DFT results

Calculations on gaseous GeMe (name: methylgermanium) with ωB97M-V//ωB97X-D3(BJ) yield a Ge(4p) character of the hole left by vertical ionisation of 94 % and a root-mean-square orbital radius r_rms of the electron removed by vertical ionization of 1.7 angstrom. With ωB97M-V//ωB97X-D3(BJ), we obtain for gaseous AlMe2(GeH3) (name: (germyl)dimethylaluminium) a Ge(4p) character of the hole left by vertical ionisation of 44 %, a C(2p) character of the hole left by vertical ionisation of 20 %, an Al(3p) character of the hole left by vertical ionisation of 13 %, a H(1s) character of the hole left by vertical ionisation of 13 %, a fraction of the orbital vacated by vertical ionization not spanned by the occupied free-atom shells of 4 % and a root-mean-square orbital radius r_rms of the electron removed by vertical ionization of 2.1 angstrom. Calculations on gaseous GeH2(OMe) (name: dihydrido(methoxo)germanium) with ωB97M-V//ωB97X-D3(BJ) yield a Ge(4p) character of the hole left by vertical ionisation of 55 %, an O(2p) character of the hole left by vertical ionisation of 15 %, a H(1s) character of the hole left by vertical ionisation of 13 %, a Ge(4s) character of the hole left by vertical ionisation of 13 % and a root-mean-square orbital radius r_rms of the electron removed by vertical ionization of 1.7 angstrom. Calculations on gaseous GeMe(OMe)2 (name: dimethoxo(methyl)germanium) with ωB97M-V//ωB97X-D3(BJ) yield a Ge(4p) character of the hole left by vertical ionisation of 37 %, an O(2p) character of the hole left by vertical ionisation of 24 %, a Ge(4s) character of the hole left by vertical ionisation of 18 %, a C(2p) character of the hole left by vertical ionisation of 10 %, a H(1s) character of the hole left by vertical ionisation of 4 % and a fraction of the orbital vacated by vertical ionization not spanned by the occupied free-atom shells of 5 %. Calculations on gaseous GeMe2I (name: iododimethylgermanium) with ωB97M-V//ωB97X-D3(BJ) yield a Ge(4p) character of the hole left by vertical ionisation of 49 %, an I(5p) character of the hole left by vertical ionisation of 18 %, a Ge(4s) character of the hole left by vertical ionisation of 13 %, a C(2p) character of the hole left by vertical ionisation of 10 %, a H(1s) character of the hole left by vertical ionisation of 5 % and a root-mean-square orbital radius r_rms of the electron removed by vertical ionization of 2.0 angstrom. With ωB97M-V//ωB97X-D3(BJ), we obtain for gaseous GeH2Cl (name: chlorogermyl radical) a Ge(4p) character of the hole left by vertical ionisation of 57 %, a Cl(3p) character of the hole left by vertical ionisation of 15 %, a Ge(4s) character of the hole left by vertical ionisation of 13 %, a H(1s) character of the hole left by vertical ionisation of 11 %, a fraction of the orbital vacated by vertical ionization not spanned by the occupied free-atom shells of 4 % and a root-mean-square orbital radius r_rms of the electron removed by vertical ionization of 1.7 angstrom. Calculations on gaseous Hf(GeH3)Cl3 (name: trichloro(germyl)hafnium) with ωB97M-V//ωB97X-D3(BJ) yield a Ge(4p) character of the hole left by vertical ionisation of 53 %, a Hf(5d) character of the hole left by vertical ionisation of 20 %, a H(1s) character of the hole left by vertical ionisation of 11 %, a Hf(6s) character of the hole left by vertical ionisation of 6 %, a fraction of the orbital vacated by vertical ionization not spanned by the occupied free-atom shells of 6 % and a root-mean-square orbital radius r_rms of the electron removed by vertical ionization of 1.7 angstrom. With ωB97M-V//ωB97X-D3(BJ), we obtain for gaseous Ge(OEt) (name: ethoxogermanium) a Ge(4p) character of the hole left by vertical ionisation of 92 % and a root-mean-square orbital radius r_rms of the electron removed by vertical ionization of 1.7 angstrom. With ωB97M-V//ωB97X-D3(BJ), we obtain for gaseous Ge2H6 (name: digermane) a Ge(4p) character of the hole left by vertical ionisation of 70 %, a H(1s) character of the hole left by vertical ionisation of 24 %, a fraction of the orbital vacated by vertical ionization not spanned by the occupied free-atom shells of 5 % and a root-mean-square orbital radius r_rms of the electron removed by vertical ionization of 1.9 angstrom. Calculations on gaseous GeH2(OH) (name: dihydrido(hydroxo)germanium) with ωB97M-V//ωB97X-D3(BJ) yield a Ge(4p) character of the hole left by vertical ionisation of 57 %, an O(2p) character of the hole left by vertical ionisation of 14 %, a Ge(4s) character of the hole left by vertical ionisation of 13 %, a H(1s) character of the hole left by vertical ionisation of 12 %, a fraction of the orbital vacated by vertical ionization not spanned by the occupied free-atom shells of 4 % and a root-mean-square orbital radius r_rms of the electron removed by vertical ionization of 1.6 angstrom.